Simulation summary

Compound & Symmetry & System & observed & Functional & Remark & Result \\
\hline
O'3-sodium nickel oxide & - & - & - & optB88-vdW & doubtful: the average over energy may be far from the value at the Fermi level itself, and can even change the other way & spin polarization near the Fermi level 93.27 % \\
monoclinic Mo1 Te4 W1 & P2$_1$/m & phosphorus-for-tellurium substitution (site 4 of 4), 6.25% P-doped & - & PBE+D3(BJ) & - & near-Fermi-level density of states (DOS, window half-width ≈ 0.4 eV) 0.323 states/eV per atom \\
trigonal zirconium ditelluride & P-3m1 & - & a = 3.94 Å (CdI2 type), density 6.38 g/cm³ & PBE+D3(BJ) & - & cell parameter a 3.875 Å; unit-cell edge length c 6.540 Å; ρ$_{calc}$ 6.762 g/cm^3; average distance from each atom to its closest neighbor 2.888 Å; mean interlayer distance 6.540 Å \\
monoclinic Li2ZrO3 & C2/c & (010) surface, 9.1 Å film & - & PBEsol & - & valence band maximum below the vacuum level 5.42 eV \\
tetragonal C1 O2 Si2 & I-4m2 & nanosheet, 1L & - & r2SCAN+rVV10 & - & valence band maximum below the vacuum level 7.42 eV \\
Li2Al2SiGe3O12 & P1 & - & - & PBE & - & ΔH$_f$ -2.26 eV atom⁻¹ \\
cubic Ru3 Sb1 & Pm-3m & (1 1 1) facet, 6.8 Å thick film & - & r2SCAN & doubtful: it includes the strain energy of another functional's geometry & surface energy 1.20 J/m^2 \\
3R-MoSSe & R3m & nanosheet, 1L & - & rev-vdW-DF2 & doubtful & valence band maximum below the vacuum level 5.48 eV \\
monoclinic Al4 As5 Ga2 In2 N3 & Pm & - & - & r2SCAN+D4 & doubtful: it includes the strain energy of another functional's geometry & enthalpy of mixing ΔH$_{mix}$ from the Pm end members In$_2$Ga$_6$As$_5$N$_3$ and In$_2$Al$_6$As$_5$N$_3$ 32.15 meV per atom \\
BaSrAg4As4 & I41/amd & - & - & RPBE+D3 & doubtful: it includes the strain energy of another functional's geometry & enthalpy of mixing ΔH$_{mix}$ from the I4/mmm end members BaAg$_2$As$_2$ and SrAg$_2$As$_2$ 4.694 meV per atom \\
trigonal copper indium oxide & P3m1 & - & - & revPBE & - & computed band gap E$_g$ 0.00 eV \\
hexagonal Ga4 Ti5 & P6$_3$/mcm & indium-for-gallium substitution (9-fold site), 1 of 16 replaced & - & PBEsol & - & near-Fermi-level density of states (DOS, window half-width ≈ 0.4 eV) 1.012 states/eV per atom \\